First-principles data

* Ba2HfOS3 [Immm, orthorhombic], -0.5% (001) biaxial strain: MN15-L calculated band gap 2.15 eV
* Fe3Ni2Pt [Cmmm, orthorhombic], applied [001]–[100] shear of +2.4%: GGA-PBEsol density of states within about 0.2 eV of the Fermi level 0.625 states/eV per atom, spin polarisation near the Fermi level -39.42 %, largest spin moment on one atom 2.696 μB, energy relative to the unstrained cell 2.960 meV/atom, shear stress 3.370 GPa
* KTiCl3 [P63/mmc]: TM density of states within about 0.2 eV of the Fermi level 0.369 states/eV per atom, spin polarisation near the Fermi level 84.02 %, largest spin moment on one atom 0.882 μB
* Cd5MgSeTe5 [P3m1, trigonal]: GGA-PBEsol calculated band gap 0.69 eV
* MnMoO4 [P4/nbm, tetragonal]: HSE (remark: not the ground state) onset of strong absorption (10 per μm) 3.006 eV, reflectance at 589 nm 19.36 %, refractive index at 589 nm 2.571, extinction coefficient at 589 nm 0.000, refractive index at 193 nm 2.449, extinction coefficient at 193 nm 1.246 [experiment: MnMoO4 (C2/m): refractive index = 2.11 (mean index, strongly birefringent)]
* C16H12O2 [P21]: r2SCAN+D3(BJ)-ATM formation energy -0.14 eV/atom
* Fe2Te3 [R-3, rhombohedral]: GGA-PBEsol formation energy -0.11 eV/atom
* BaMnO4Zn [Fmm2, orthorhombic]: r²SCAN largest spin moment on one atom 2.732 μB
* cubic ZrO2 [Fm-3m]: LC-ωPBE calculated band gap 10.57 eV [experiment: band gap = 5.8 eV (cubic fluorite, indirect)]
* Zn3WN4 [I-42m]: r²SCAN electron effective mass 0.67 m_e
* Hg2PbSSe2 [P3m1, trigonal]: GGA-PBEsol density of states within about 0.2 eV of the Fermi level 0.177 states/eV per atom
* Mn3Co3Pt2Ni2 [P4mm]: PET-OMat-S (machine-learned potential) elastic constant C44 104.2 GPa, Poisson's ratio (Hill average) 0.337, longitudinal speed of sound in a polycrystal 4.912 km/s, transverse speed of sound in a polycrystal 2.433 km/s, elastic Debye temperature 348.1 K
* Hf7O16Pb2 [R-3, rhombohedral], applied [1-100]–[0001] shear of +3.6%: PET-MAD-S 1.6 (machine-learned potential) energy relative to the unstrained cell 4.715 meV/atom, shear stress 3.331 GPa
* L10 RhV, applied [110]–[001] shear of +1.12%: HISS density of states within about 0.2 eV of the Fermi level 0.726 states/eV per atom, mean Fermi velocity 6.388 10⁵ m/s, energy relative to the unstrained cell 0.382 meV/atom, shear stress 0.933 GPa
* Mo5Ta2Ti [I4/mmm, tetragonal]: GGA-PBEsol volume 15.8 Å³/atom
* GeNi2 [P63/mmc, hexagonal], under uniaxial strain of -1.6% in the [11-20] direction: PET-OMAD-S (machine-learned potential) energy relative to the unstrained cell 1.020 meV/atom, uniaxial stress, positive in tension -1.733 GPa